{"formula": "Nb₃P₄", "sg": "C2/m, #12", "xc": "r2SCAN+rVV10", "crystal density [g cm⁻³]": 6.01, "signed distance to the hull of all other phases (positive above) [meV/atom]": 31, "E_coh per atom [eV/atom]": 5.88, "total DOS at the Fermi energy [per eV per atom]": 0.17}
{"formula": "Li6Mn2ON2S", "sg": "P-1", "xc": "r²SCAN", "net spin moment [Bohr magnetons per atom]": 0.00}
{"formula": "AuIrO₄", "sg": "P2/m, #10", "xc": "r²SCAN", "crystal density [g cm⁻³]": 9.71, "signed distance to the hull of all other phases (positive above) [meV/atom]": 105, "E_coh per atom [eV/atom]": 4.08, "total DOS at the Fermi energy [per eV per atom]": 0.39}
{"formula": "BaZr(BO3)2", "sg": "P21/m", "xc": "r²SCAN", "enthalpy of formation [eV/atom]": -3.13}
{"formula": "LuSc₃O₆", "sg": "R3, #146", "xc": "r²SCAN", "volume [Å³/atom]": 12.1}
{"formula": "Y₂VTe₅", "sg": "C2/m, #12", "xc": "r2SCAN+rVV10", "crystal density [g cm⁻³]": 5.69, "signed distance to the hull of all other phases (positive above) [meV/atom]": 81, "E_coh per atom [eV/atom]": 4.44}
{"formula": "TmFeRh2", "sg": "Fm-3m", "case": "(110) surface", "xc": "r²SCAN", "E_surf [J/m2]": 1.44}
{"formula": "MgTaN₂", "sg": "P6₃/mmc, #194", "xc": "r²SCAN", "net spin moment [Bohr magnetons per atom]": 0.00}
{"formula": "Li₂BaFeAlAs₃", "sg": "Pmmn, #59", "xc": "r²SCAN", "largest atomic magnetic moment [μ_B]": 2.92, "μ_0M_s [T]": 0.00, "absolute spin polarisation at the Fermi level [%]": 0.00, "ferromagnetic stabilization energy relative to the lowest competing magnetic order [meV per magnetic atom]": -338}
{"formula": "Ca₃Co₂O₅", "sg": "P-3m1, #164", "xc": "r2SCAN+U", "crystal density [g cm⁻³]": 4.41}
{"formula": "Cu2GeTeSe2", "sg": "Imm2", "case": "(010) surface", "xc": "r²SCAN", "work function φ [eV]": 4.50}
{"formula": "Mn₃Al₂SiO₁₀(OH)₂", "sg": "Pm, #6", "xc": "r2SCAN+rVV10", "volume [Å³/atom]": 8.1}